Crystal & Symmetry & Case & Theory & Remark & Result \\
\hline
H_fcc/Ru(0001) at θ_H = 1 & - & surface Ru atom (bonded to 2 H and 9 Ru; level with the adsorbate-free surface's top heavy atom; one of 3 alike) beside reacted 1,3-dimethylimidazol-2-ylidene (turned into C5H9N2 (with H from the slab, with no bond to the surface)), coverage 0.99 per nm² & r2SCAN on r2SCAN+rVV10 geometries & other products may be lower & Bader charge of Ru (ground state) 0.09 e; Bader charge of Ru (with the core hole, counting its charge) -0.22 e \\
interstitial Ru in amorphous Ta$_{50}$C$_{25}$N$_{25}$ & - & relaxed from the largest voids, mean over sites & r2SCAN meta-GGA & a learned potential made the glass & Bader charge of Ru (at rest) -0.20 e; Bader volume of Ru (at rest) 15.2 Å³; magnetic moment of Ru (at rest) 0.0 μB; distance from Ru to its nearest atom (at rest) 2.10 Å \\
Ru (single atom) / free-standing pristine 1L 1H-NbS$_2$ & - & where it lands & rev-vdW-DF2 & - & Bader charge of Ru 0.10 e; Hirshfeld moment of Ru 0.00 μB; net spin moment 0 μB; shortest Ru-S distance 2.21 Å; shortest Ru-Nb distance 2.67 Å \\
bare, unpassivated (110) RuAl & - & surface Ru atom (bonded to 6 Al and 4 Ru, and to N of the adsorbate; 0.2 Å above the adsorbate-free surface's top heavy atom) beside reacted Co(CO)3(NO) (split into C2CoNO3 (on Al and Ru) and CO (on Ru)), coverage 1.00 per nm² & r2SCAN on r2SCAN+rVV10 geometries & other products may be lower & Bader charge of Ru (ground state) -1.15 e; Bader charge of Ru (with the core hole, counting its charge) -1.11 e \\
an extra Ru atom in amorphous Si2N2O & - & charge -1, mean over cells' lowest sites & r2SCAN meta-GGA & a learned potential made the glass; the guest binds to a flaw of the glass in some cells & Bader charge of Ru -0.38 e; net spin moment 1 μB \\
Ru on Ta's site in amorphous Ni50Ta50 & - & mean over sites & r2SCAN meta-GGA & a learned potential made the glass & Bader charge of Ru -0.98 e; Bader volume of Ru 17.8 Å³; magnetic moment of Ru 0.0 μB; distance from Ru to its nearest atom 2.50 Å \\
cubic titanium(III) nitride & #225 & vacancy-mediated Ru diffusion, on Ti's site, paired with a vacancy of Ti & r2SCAN meta-GGA & - & Bader charge of Ru (at the transition state) 0.90 e; magnetic moment of Ru (at the transition state) 0.0 μB; relaxation volume (at the transition state) 4.1 Å³; shortest Ru-N distance (at the transition state) 2.08 Å; shortest Ru-Ti distance (at the transition state) 2.41 Å \\
interstitial Ru in amorphous Si$_3$N$_4$ & - & charge +4, mean over cells' lowest sites & r2SCAN meta-GGA & a learned potential made the glass; charge or spin leaves the guest in some cells; the guest binds to a flaw of the glass in some cells & Bader charge of Ru 1.27 e; net spin moment 2 μB \\
interstitial Ru in amorphous Hf$_2$Si$_2$O$_5$N$_2$ & - & charge +1, mean over cells & r2SCAN meta-GGA & a learned potential made the glass & Bader charge of Ru (at the transition state of migration) 0.66 e; net spin moment (at the transition state of migration) 1 μB; distance from Ru to its nearest atom (at the transition state of migration) 2.13 Å; strain energy of the glass (at the transition state of migration) 2.26 eV \\
trigonal ditantalum carbide & #164 & point defect Ru$_\text{i}$ & r2SCAN meta-GGA & - & Bader charge of Ru -1.82 e; magnetic moment of Ru 0.0 μB; relaxation volume 21.2 Å³; shortest Ru-Ta distance 2.40 Å; shortest Ru-C distance 2.50 Å \\
an extra Ru atom in amorphous SiOCN with 11% H & - & charge 0, mean over cells' lowest sites & r2SCAN meta-GGA & the glass is a bond-switching model & Bader charge of Ru -0.15 e; net spin moment 0.7 μB \\
interstitial Ru in amorphous Ti$_{42}$C$_{17}$N$_{41}$ & - & relaxed from the largest voids, mean over sites & r2SCAN meta-GGA & a learned potential made the glass & Bader charge of Ru (at the easiest hop's saddle) 0.30 e; Bader volume of Ru (at the easiest hop's saddle) 17.1 Å³; magnetic moment of Ru (at the easiest hop's saddle) 0.0 μB; distance from Ru to its nearest atom (at the easiest hop's saddle) 2.02 Å \\
an extra Ru atom in amorphous SiBCN with 8% H & - & charge 0, mean over cells' lowest sites & r2SCAN meta-GGA & the glass is a bond-switching model; the guest binds to a flaw of the glass in some cells & Bader charge of Ru -0.20 e; net spin moment 0 μB \\
interstitial Ru in amorphous Ti$_{35}$Al$_{15}$N$_{50}$ & - & relaxed from the largest voids, mean over sites & r2SCAN meta-GGA & a learned potential made the glass & Bader charge of Ru (at rest) -0.45 e; Bader volume of Ru (at rest) 20.1 Å³; magnetic moment of Ru (at rest) 0.0 μB; distance from Ru to its nearest atom (at rest) 2.05 Å \\
an extra Ru atom in organosilicate glass (SiCOH) with one methyl group to three Si & - & charge +1, mean over cells & r2SCAN meta-GGA & the glass is a bond-switching model & Bader charge of Ru (at the transition state of migration) 0.78 e; net spin moment (at the transition state of migration) 3 μB; distance from Ru to its nearest atom (at the transition state of migration) 2.18 Å; strain energy of the glass (at the transition state of migration) 0.48 eV \\
Ru adatom on free-standing 1L 1H-WSe$_2$ with a V_W + 3V_Se defect complex of adjacent sites, cut from the upper face & - & where it lands from below & r2SCAN+rVV10 & - & Bader charge of Ru 0.01 e; Hirshfeld moment of Ru 0.40 μB; net spin moment 2 μB; shortest Ru-Se distance 2.41 Å; shortest Ru-W distance 2.84 Å \\